Calculated properties

Compound & Space group & Functional & Result \\
\hline
V(AsO4)F & P212121 & r2SCAN+U+rVV10 & formation energy from the elements -2.00 eV per atom \\
Hg3(SO4)S2 & Cmc21 & r2SCAN+rVV10 & magnetic moment per atom 0.00 Bohr magnetons per atom \\
SnCo2Sc & P4/mmm & r2SCAN & elastic shear modulus 85 GPa; Young's modulus (Y) 209 GPa \\
InMg4PSe4 & P3m1 & r2SCAN+rVV10 & density 3.58 g/cc; E_compound − E_competing phases 25 meV/atom; E_coh 3.65 eV per atom; D(EF) 0.02 per eV per atom \\